compound	symmetry	system	theory	remark	specific surface energy [J/m2]
tetragonal Zn₄O₃S	I4̄2m	(1 0 0) slab, 7.2 Å slab	DFT-PBEsol	-	1.60
orthorhombic Ni₂CoB	Cmcm	(1 1 0) slab, 7.8 Å slab	DFT-PBEsol	-	2.83
WRh3	I4/mmm	(100) surface, 9.5 Å film	MACE-MPA-0 (machine-learned potential)	-	2.69
tetragonal Cd₄MgO₅	I4̄	(1 0 0) slab, 3.9 Å slab	DFT (r2SCAN)	doubtful: it includes the strain energy of another functional's geometry	1.40
HfGeO4	I41/a	(101) surface, 8.8 Å film	hybrid DFT (HSE06)	-	1.65
YPd2Au8	C2/m	(100) surface, 14.4 Å film	WC	doubtful: it includes the strain energy of another functional's geometry	1.53
monoclinic MnCaF₆	C2/m	(1 0 0) slab, 11.7 Å slab	r2SCAN+rVV10	doubtful: it includes the strain energy of another functional's geometry	0.40
tetragonal Hf₄GeSi	P4/mcc	(1 0 1) slab, 10.2 Å slab	PET-OMat-S (machine-learned potential)	-	2.00
tetragonal Ti₂Sc₂Ge₂N	I4/mmm	(1 0 0) slab, 4.0 Å slab	DFT (LDA)	doubtful: it includes the strain energy of another functional's geometry	1.87
tetragonal Al₄GaN₅	I4/m	(1 1 0) slab, 13.7 Å slab	hybrid DFT (HSE06)	-	2.31
hexagonal Cu₄ScLa	P6/mmm	(101̄0) slab, 14.6 Å slab	DFT-PBEsol	-	1.50
YCuSe2	P3m1	(11-20) surface, 4.0 Å film	DFT-PBEsol	-	0.55